We ran LAK on r²SCAN geometries on hexagonal GaN (P63mc) in which Ge substitutes for 1.39% of the Ga (dopant concentration 6.1×10²⁰ cm⁻³) (periodic array of neutral dopants, at the undoped r2SCAN lattice, no spin-orbit coupling) (remark: not checked against measurements) and found that its VBM shift upon doping, with host-core alignment is -0.030 eV, its remaining spectral weight at the top of the valence band is 99 %, its Ge contribution to the valence band maximum is 0.1 %, its doping-induced conduction band edge shift (aligned at the host cores) is -0.064 eV, its unfolded weight at the conduction band edge Ec is 99 % and its proportion of the CBM wavefunction residing on Ge is 1.3 %.